[MACE-MPA-0+D3(BJ) (machine-learned potential)] NaAg3HfS4 (space group P-43m), Mg substituting for Na, 1 in 4: ΔE_sub = 0.7 eV